Computed values

* monoclinic PtHfCa4O8 (space group P2/m, monoclinic): r²SCAN+rVV10 calculated bandgap 1.6 eV
* Cu3Ag, thin film exposing the (110) face, slab thickness ca. 8 Å, Miller indices {100} in the underlying cubic lattice, Rh substitution at the outermost Ag positions: HSE06 calculated bandgap 0.0 eV